Simulation summary

* ordered Hf₀.₄Zr₀.₆Se₂ [C2/m], isolated sheet, 1L nanosheet: r2SCAN+D3(BJ) ΔE_f -1.47 eV per atom
* intermetallic Nb₂WMo₄ [R3m]: BEEF-vdW D(E) averaged from about 0.4 eV below to about 0.4 eV above E_F 0.529 states/eV per atom
* AlInSi₂S₆ [P312]: DD-r2SCANH calculated band-gap energy 3.07 eV
* Ge₃SSeTe [P1]: r2SCAN calculated maximum bandgap in the neighbourhood of the Fermi energy 0.398 eV, calculated E_gap (HOMO-LUMO) 0.398 eV
* cadmium iodide, neutral I-site vacancy (VI) in a sheet, 36 atoms per supercell: HSE06 work function φ 3.71 eV
* FeCoSi [Pnma]: PBEsol D(E) averaged from about 0.4 eV below to about 0.4 eV above E_F 1.123 states/eV per atom, near-E_F spin polarization -29.26 %, max. atomic spin moment m_s 1.510 μ_B
* Cu3Nb2O8 [P-1], Ga substituting for Nb, 1 in 4: r2SCAN+D3(BJ)-ATM (remark: not the ground state) cell spin magnetic moment 4 μ_B, max. atomic spin moment m_s 0.667 μ_B
* Fe2NiGa [F-43m]: PBEsol ΔE_f -0.19 eV per atom
* intermetallic ZrCu₂In (110) [Fm-3m], 6.7 Å thick film: PBEsol D(E) averaged from about 0.2 eV below to about 0.2 eV above E_F 0.653 states/eV per atom
* calcium indium arsenide CaInAs [P4/nmm]: HSE06 calculated band-gap energy 0.00 eV
* intermetallic TaNbCo (110) [Fmmm], 8.5 Å thick film: HSE06 D(E) averaged from about 0.2 eV below to about 0.2 eV above E_F 0.688 states/eV per atom
* 4H-germanium (10-11), 4.2-Å-thick slab passivated with hydrogen: PBEsol electron affinity 3.26 eV
* Ca₂C₂At (010) [C2/c], 8.5 Å thick film: r2SCAN ⟨d_NN⟩ 2.179 angstrom, film thickness t from the outermost nuclear positions 7.118 angstrom, shortest interatomic distance 1.266 angstrom
* rubidium cobalt oxide RbCo₃O₆, thin film exposing the (010) face, ~13 Å thick, indexed on the ordered crystal's axes, outermost Co replaced by Rh: PBEsol max. atomic spin moment m_s 0.482 μ_B
* intermetallic Ru₅Co₇ [P-6m2], substitutional Fe impurity at the Co site (FeCo) (site 2 of 4), with 14.3% iron: r2SCAN lattice parameter along the a axis 2.636 angstrom, c lattice constant 24.36 angstrom, doped-site bond distance d_avg, averaged over the 12 nearest neighbours 2.545 angstrom, change in cell volume per atom 0.992 %
* intermetallic Y₅PdCu₄ (101) [P4/mmm], 10.1 Å thick film: HISS calculated band-gap energy 0.00 eV